First-principles data

vdW-DF-C09 run on Ca4PtAu (P4/mmm, no. 123) finished: bulk modulus = 46 GPa
MACE-MPA-0 (machine-learned potential) run on Cr9Co2Ir (Immm) finished: transverse speed of sound in a polycrystal = 3.238 km/s, elastic Debye temperature = 470.6 K
r2SCAN+rVV10 run on LiMgH3 (R-3, no. 148) finished: calculated widest gap near the Fermi level = 4.477 eV, calculated gap between filled and empty levels = 4.477 eV
RS-DDH run on double perovskite Ca2AlNbO6, neutral oxygen self-interstitial, 40 atoms per supercell finished: calculated widest gap near the Fermi level = 5.616 eV, calculated gap between filled and empty levels = 5.616 eV
rev-vdW-DF2 run on TaVSe5 (Pmn21) finished: formation energy = -0.35 eV per atom
r2SCAN run on La2CoAuC (P4/mmm, no. 123) finished: lattice constant a = 5.372 Å, lattice constant c = 3.629 Å, density = 8.654 g/cm³, mean distance to the nearest neighbour = 2.448 Å, mean distance from Au to its 22 nearest neighbours = 3.730 Å
LDA run on NbW2S5Te (Cm, no. 8), isolated sheet, 2 monolayers (remark: doubtful) finished: work function = 5.53 eV
r2SCAN run on Cu2CrGaO4 (C2/m, no. 12), substitutional nickel on the copper site, 1-in-8 replacement finished: net spin moment of the cell = 1 μB, largest spin moment on one atom = 2.555 μB
HSE06 run on Cd2HgSSe2 (P3m1, no. 156), substitutional antimony on the selenium site (next to 1 Cd and 3 Hg), 1-in-8 replacement (remark: doubtful) finished: calculated widest gap near the Fermi level = 0.362 eV, net spin moment of the cell = 0.000 μB, largest spin moment on one atom = 0.000 μB
r2SCAN run on alpha-Zn3V2O8, substitutional cadmium on the vanadium site, 1-in-4 replacement finished: lattice constant a = 6.010 Å, lattice constant b = 11.93 Å, lattice constant c = 8.394 Å, mean distance from the doped site to its 4 nearest neighbours = 2.165 Å, change in volume per atom = 4.492 %
r2SCAN run on hcp Ag, (10-11) facet, film thickness 4.4 Å finished: mean distance to the nearest neighbour = 2.867 Å, distance between the film's outermost nuclei = 2.541 Å, shortest distance between two atoms = 2.852 Å
HSE06 run on SrZn2, thin (10-11)-oriented layer, ~14 Å thick finished: work function = 2.58 eV